Simulation summary

| Formula | Space group | expt. | Theory | Result |
|---|---|---|---|---|
| Br5GaZr | C2/c, no. 15 | - | r2SCAN+rVV10 | absolute value of eQV_zz/h at the zirconium nucleus 47.5 MHz; position of the highest-frequency peak in the zirconium NQR spectrum 14.2 MHz |
| Ta7Cr | R-3m | - | r2SCAN meta-GGA | formation energy 0.06 eV atom⁻¹ |
| AuLa | Cmcm, no. 63 | - | r2SCAN meta-GGA | unscreened free-carrier plasma energy ħω_p 4.14 eV; minimum principal-axis bare plasma energy ħω_p,min 3.97 eV; lowest-energy plasmon 11.88 eV; plasmonic quality factor −ε_1/ε_2 at 633 nm 0.75; α_s (opaque sample) 38 %; visible light transmission (VLT) through a 10 nm film 41 % |
| strontium hexaferrite (SrM) | - | Young's modulus 180 GPa (ceramic, 296 K), Poisson's ratio 0.28 (ceramic, 296 K), density 5.13 g/cm³ (magnetoplumbite (M-type), theoretical (full) density of single crystal) | r2SCAN+U | elastic shear modulus 75.0 GPa; elastic modulus 198 GPa; Poisson's ratio 0.32; density 5.07 g/cc; bulk modulus 181 GPa; A^U 0.08 |